First-principles data

InGa2AlSe6 (Cm, No. 8)
functional: PBEsol+D3(BJ)
remark: doubtful: it includes the strain energy of another functional's geometry
formation energy from the elements: -0.5 eV/atom